crystal	system	theory	remark	C_Q(¹⁷O) [MHz]	η (EFG)
amorphous InGaZnO4 cooled from the melt at 3 K/ps	O atom (bonded to 1 In, 2 Ga and 1 Zn at 1.83 to 2.27 Å), defect-free, melt-quenched sample 1	r²SCAN	such values missed their lab check; a learned potential made the glass	-2.69	0.28